Computed values

[HSE06] ordered Ba0.5Sr0.5CaSn (Pmn21, No. 31): mean interatomic distance between strontium and its 16 nearest neighbouring atoms = 4.054 angstrom
[r2SCAN] ordered Sr0.5Ca0.5IrFeGe2 (C222, No. 21): mean interatomic distance between strontium and its 16 nearest neighbouring atoms = 3.303 angstrom